DFT results

clean W(110) surface, tetrakis(dimethylamido)hafnium adsorbed on a full inhibitor layer of HCOOH (bound by HCOOH → CHO2* + ½ H2; 7.4 per nm²), less one molecule per cell,, 1.48 nm² cell; r2SCAN+rVV10 (remark: a better pose may have been missed); closest approach of the molecule's Hf to any inhibitor H atom 2.78 Å; z-position of the precursor Hf relative to the top heavy atom of the undisturbed layer 3.7 Å; adsorbate net charge from Bader analysis 0.03 e